DFT results

crystal; space group; functional; remark; result
rhombohedral V3Ti2KO12; R-3c, #167; r2SCAN; -; "electron effective mass m_n* (density of states) 6.8 mₑ; effective density of states in the conduction band at 300 K 4.4e+20 per cm³; energy of the next conduction band above the lowest one 0.00 eV; hole effective mass m_p* 2.4 mₑ; valence band DOS mass 2.4 mₑ; effective density of states in the valence band at 300 K 9.2e+19 per cm³"
La7Te; Cmcm; r2SCAN; -; calculated band gap 0.0 eV
orthorhombic Ti3Ge; Cmcm, #63; r2SCAN; -; ΔE_f -0.5 eV/atom
Sr6Sn2NS; Fm-3m; r2SCAN+rVV10; -; magnetization M 0.0 μB per atom
LuAg5F8; I-4; r2SCAN; -; "energy above the hull (EAH) 11 meV atom⁻¹; atomisation energy per atom 3.91 eV/atom; calculated density 7.68 g/cm³"
FeSO3; R-3; r2SCAN+U; -; elastic stiffness constant C15 4.3 GPa
triclinic NiMg6; P-1, #2; r2SCAN; -; "average atomic basin volume of magnesium from Bader analysis 13.4 Å³; average atomic basin volume of nickel from Bader analysis 56.9 Å³"
orthorhombic ZnCeRbTe3; Cmcm, #63; r2SCAN+rVV10; -; "electron effective mass m_n* (density of states) 19 mₑ; effective density of states in the conduction band at 300 K 2.1e+21 per cm³; spacing of the two lowest conduction bands in the spin channel of the CBM 0.00 eV; valence band DOS mass 29 mₑ; effective density of states in the valence band at 300 K 3.9e+21 per cm³; E(VB) − E(VB−1) in the spin channel of the valence-band maximum 0.00 eV"
tetragonal Ag2ZrMg3; P4/mmm, #123; r2SCAN; metallic, and in good metals electrons carry most of the heat; "B/G ratio 1.89; longitudinal sound velocity v_L 4.71 km/s; S-wave velocity V_S 2.62 km/s; average sound velocity 2.92 km/s; Debye temp. 323 K; minimum lattice thermal conductivity κ_min 0.76 W/m·K"
Na3TbY2Te6; C2/m; r2SCAN+rVV10 shifted to the HSE06 gap; -; "n(589 nm, E ⊥ ab) 2.72; real part of the refractive index for E ∥ b at 589 nm 3.01; real part of the refractive index for E ∥ a at 589 nm 3.01"
orthorhombic K2PtC4N4; Pccn, #56; r2SCAN; -; "calculated minimum direct energy gap 2.39 eV; calculated band gap with SOC 2.23 eV"
Ag9ZnIn2; P4/mmm; r2SCAN; -; "In NQCC (absolute value) 2.26 MHz; highest-frequency In NQR line 0.377 MHz"
LiTlMoCl6; C2; r2SCAN+U+rVV10; -; "electron effective mass along a direction 8° from [101] 0.86 mₑ; electron effective mass along a direction 10° from [10−1] 5.3 mₑ; m_e*[010] 15 mₑ"
tetragonal ZnBeGe2As4; I-42m, #121; HSE06; -; "calculated minimum direct energy gap 0.73 eV; calculated band gap with SOC 0.35 eV; calculated minimum direct band gap with spin-orbit coupling 0.62 eV"
monoclinic ReCoSr2O6; P2_1/c, #14; r2SCAN+U; -; "average atomic basin volume of strontium from Bader analysis 15.7 Å³; average atomic basin volume of cobalt from Bader analysis 8.7 Å³; average atomic basin volume of rhenium from Bader analysis 9.1 Å³; average atomic basin volume of oxygen from Bader analysis 12.4 Å³"
orthorhombic C14H14MnN4O4; Iba2, #45; r2SCAN+rVV10; -; average volume per atom 9 Å³/atom
rhombohedral PaNaS3; R-3, #148; r2SCAN+rVV10; -; "electron mass m* in the basal (ab) plane 7.4 mₑ; electron effective mass along the c axis 42 mₑ"
rhombohedral CuLi4I5; R3m, #160; r2SCAN + SOC; -; "spin splitting ΔE_VB 0.00 meV; spin splitting of the conduction band 0.00 meV; k-linear conduction-band spin-splitting coefficient 0.08 eV Å"
trigonal Cm2O2(CN2); P-3m1, #164; r2SCAN; -; "average Bader charge of Cm 2.10 e; average Bader charge of C 1.73 e; average Bader charge of O -1.34 e; average Bader charge of N -1.63 e"
triclinic C3H14AgClN6OS3; P-1, #2; r2SCAN+rVV10; -; "elastic stiffness constant C45 0.4 GPa; elastic stiffness constant C46 -1.8 GPa; elastic stiffness constant C56 -1.0 GPa"
orthorhombic Pt2TaMg; Pmm2, #25; r2SCAN; -; "average atomic basin volume of magnesium from Bader analysis 5.2 Å³; average atomic basin volume of tantalum from Bader analysis 13.4 Å³; average atomic basin volume of platinum from Bader analysis 22.9 Å³"
orthorhombic Zr2Sb; Pnma, #62; r2SCAN; -; DOS at E_F 0.73 per eV per atom
hexagonal Ni12Sr2P7; P-6, #174; r2SCAN; -; "CIE L* 76; a* 0.00; CIE 1976 b* coordinate 12; CIELAB chroma 12"
Y4Mg3Ni2; P2/m; r2SCAN; -; calculated band gap 0.0 eV